DFT results

According to r2SCAN molecular dynamics, the recoil ejection of SiH3 from the surface of H-saturated Si(110) (one H per surface Si) after addition of 9.6 H/nm² (kick along the outward normal to the group SiH3 as a whole, which has 1 Si-Si bond to the surface and whose Si lies 2.44 Å below the highest atom, 1.25 nm² cell at 0 K, one trajectory after a recoil of 8.292 eV) has a strongest force attracting the SiH₃ species back towards the surface of 1.58 eV/Å, a Δz(SiH₃) at peak force of 4.61 Å, an off-normal angle of the SiH₃ trajectory as it gets clear of the surface of 33 °, a lateral KE of the ejected SiH₃ as it comes clear of 0.77 eV, a ro-vibrational KE of SiH₃ upon detachment from the surface of 0.05 eV and an E_kin of the slab at the instant the ejected SiH₃ clears the surface of 2.09 eV.
According to PBEsol at r2SCAN's lattice, the silicon–vacancy complex (Si(Y)–V(O)) in cubic yttrium oxide (charge +2, C1 symmetry) has an average distance between the defect Si atom and 4 neighboring O atoms of 1.698 Å.